DFT results

Within PBEsol, W substituting for Cu at the Σ5 (310)[001] symmetric tilt grain boundary in θ-CuAl2 (1.1 solute atoms per nm²) (remark: not checked against measurements; may include another fault beside the boundary) is found to have a minimum E_seg with respect to an equivalent bulk CuAl2 site (negative if bound) of -0.05 eV.